Calculations on an F atom (bonded to C, and to Mo of the surface; one of 3 alike) of intact adsorbed hexafluorobutadiene on O(2×1)/Mo(110) with threefold-hollow adsorption at θ_O = 0.5 (coverage 0.89 × 10¹⁴ cm⁻²) with PBEsol ΔSCF on r²SCAN+rVV10 geometries (remark: not checked against measurements; a bond of the surface opens) yield a ΔE$_{B}$(F 1s) + Φ(adsorbate-free surface), relative to gaseous C$_{4}$F$_{6}$ F bonded to C at 1.31 Å of -3.67 eV.

With PBEsol ΔSCF on r²SCAN+rVV10 geometries, we obtain for an F atom (in F5W; bonded to W; F-W 1.84 Å; one of 2 alike) of the adsorbed product of the step O-H* + WF6 → O-WF5* + HF on surface-hydroxylated bixbyite-structured In$_{2}$O$_{3}$(111) bearing 3.4 bridge-bonded OH per nm² (coverage 0.56 × 10¹⁴ cm⁻²) (remark: not checked against measurements; the product may have lower forms; less sure, as electrons probably drifted into a level that the hole pulls down) a chemical shift ΔE$_{b}$ of the fluorine 1s binding energy relative to fluorine bonded to tungsten in WF$_{6}$ vapour of -2.73 eV.

With PBEsol ΔSCF on r²SCAN+rVV10 geometries, we obtain for an F atom (bonded to B) of intact adsorbed BF3 on (0001) surface of β-Si$_{3}$N$_{4}$ with OH and NH coverages of 6.0 and 6.0 nm⁻² (coverage 0.67 × 10¹⁴ cm⁻²) (remark: not checked against measurements; the surface is metastable, as it has a lower form; a bond of the surface opens) a chemical shift ΔE$_{b}$ of the fluorine 1s binding energy relative to fluorine bonded to boron in BF$_{3}$ vapour of -4.00 eV.